- tetragonal LaPd2Ge2 (lanthanum palladium germanide) [I4/mmm, #139], neutral La-on-Pd antisite (La_Pd), 25-atom cell, from the pure elements: r²SCAN formation energy 1.5 eV